DFT results

CaGdGa3O7 (space group No. 35) by r2SCAN meta-GGA → shortest Ga–O distance 1.79 Å, shortest Gd–O distance 2.35 Å, shortest Ca–O distance 2.41 Å
Cs2CrS3 (space group No. 64) by r2SCAN+rVV10 → shortest Cr–S distance 2.13 Å, shortest Cs–S distance 3.40 Å
Sc3O3N (space group No. 11) by r2SCAN meta-GGA → shortest Sc–O distance 2.00 Å, shortest Sc–N distance 2.16 Å
SrScNi10 (space group No. 47) by r2SCAN meta-GGA → minimum Ni–Ni interatomic distance 2.35 Å, shortest Sc–Ni distance 2.65 Å, shortest Sr–Ni distance 2.88 Å
SrLa2Ru (space group R3m) by r2SCAN meta-GGA → shortest La–Ru distance 2.83 Å, minimum Sr–Sr interatomic distance 4.21 Å
LiRhI4 (space group No. 12) by r2SCAN+rVV10 → shortest Rh–I distance 2.69 Å, shortest Li–I distance 2.88 Å
TiV2Mo2 (space group No. 63) by r2SCAN meta-GGA → shortest V–Mo distance 2.54 Å, shortest Ti–Mo distance 2.62 Å
Sr2Rh2CuGe3 (space group No. 38) by r2SCAN meta-GGA → shortest Cu–Ge distance 2.40 Å, shortest Rh–Ge distance 2.47 Å, shortest Sr–Ge distance 3.17 Å, shortest Sr–Cu distance 3.23 Å
Sc2Mg5Zn (space group No. 38) by r2SCAN meta-GGA → shortest Sc–Zn distance 2.96 Å, minimum Mg–Mg interatomic distance 3.04 Å, shortest Sc–Mg distance 3.05 Å
Sr2Cu3Ga4Ge (space group No. 115) by r2SCAN meta-GGA → shortest Cu–Ga distance 2.49 Å, shortest Ga–Ge distance 2.59 Å, shortest Sr–Ga distance 3.24 Å
La6SbP2Te3 (space group No. 12) by r2SCAN+rVV10 → shortest La–P distance 2.98 Å, shortest La–Sb distance 3.16 Å, shortest La–Te distance 3.20 Å
HfTi3Rh2 (space group No. 99) by r2SCAN meta-GGA → shortest Ti–Rh distance 2.67 Å, shortest Hf–Rh distance 2.81 Å
Sr3RhCu (space group No. 11) by r2SCAN meta-GGA → shortest Rh–Cu distance 2.47 Å, shortest Sr–Rh distance 3.02 Å
Pd3CuSb8 (space group R-3) by r2SCAN meta-GGA → shortest Cu–Sb distance 2.68 Å, shortest Pd–Sb distance 2.69 Å
Ag5GeTe6 (space group C2/m) by r2SCAN+rVV10 → shortest Ag–Te distance 2.81 Å, shortest Ge–Te distance 2.87 Å
RbCrF4 (space group No. 15) by r2SCAN+U → shortest Cr–F distance 1.88 Å, shortest Rb–F distance 2.83 Å